Calculated properties

compound  space group  case  method  remark  result
orthorhombic Cr5V6Zn  Immm, orthorhombic  -  HSE  -  density of states within about 0.4 eV of the Fermi level 0.669 states/eV per atom
orthorhombic AlIn5P3Sb3  Amm2, orthorhombic  -  r²SCAN  -  density of states within about 0.4 eV of the Fermi level 0.340 states/eV per atom
Ca3Cu2O4Cl2  I4/mmm  +2% biaxial strain in the (100) plane  rev-vdW-DF2  -  density of states within about 0.4 eV of the Fermi level 0.146 states/eV per atom
U2Fe3Al  P63/mmc  -  OFR2  doubtful  density of states within about 0.4 eV of the Fermi level 1.392 states/eV per atom; spin polarisation near the Fermi level -23.39 %; largest spin moment on one atom 1.208 μB
orthorhombic InLa2Te  Imma, orthorhombic  -  GGA-PBEsol  -  density of states within about 0.4 eV of the Fermi level 0.777 states/eV per atom; energy relative to the R-3m order 6.064 meV/atom
monoclinic MoSe4Zn  P2/c, monoclinic  -  GGA-PBEsol  -  density of states within about 0.4 eV of the Fermi level 0.505 states/eV per atom
orthorhombic ReS8WZr2  Pmm2, orthorhombic  under +3% shear between [100] and [001]  HSE  -  density of states within about 0.4 eV of the Fermi level 0.188 states/eV per atom
rhombohedral Ge13Sn3  R3m, rhombohedral  -  WC  -  density of states within about 0.4 eV of the Fermi level 0.059 states/eV per atom
orthorhombic In2Se  Pnnm, orthorhombic  external pressure of 2 GPa  GGA-PBEsol  -  density of states within about 0.4 eV of the Fermi level 0.302 states/eV per atom
Mg6Pt8ZnCd  Cmmm  -  optPBE-vdW  -  density of states within about 0.4 eV of the Fermi level 0.227 states/eV per atom
MgPd4O8  R-3m  -  v2-sregTM  -  density of states within about 0.4 eV of the Fermi level 0.614 states/eV per atom
trigonal C6Ta3Ti2W  P-3m1, trigonal  -  optB88-vdW  -  density of states within about 0.4 eV of the Fermi level 0.333 states/eV per atom
tetragonal Fe2Mn5Ni7  P4/mmm, tetragonal  biaxially strained by +3.6% in the (001) plane  GGA-PBEsol  -  density of states within about 0.4 eV of the Fermi level 0.902 states/eV per atom; spin polarisation near the Fermi level -31.80 %; largest spin moment on one atom 3.510 μB; energy relative to the unstrained cell 22.03 meV/atom; mean in-plane stress, positive in tension 8.946 GPa
rhombohedral CoLa2O12Sr2W2  R-3m, rhombohedral  -  GGA-PBEsol  -  density of states within about 0.4 eV of the Fermi level 0.192 states/eV per atom; spin polarisation near the Fermi level -85.42 %; largest spin moment on one atom 2.527 μB
monoclinic Ag2Au9Cu  C2/m, monoclinic  -  HISS+SOC  doubtful  density of states within about 0.4 eV of the Fermi level 0.214 states/eV per atom
HfIrSb  P4/nmm  -  LDA  doubtful  density of states within about 0.4 eV of the Fermi level 0.365 states/eV per atom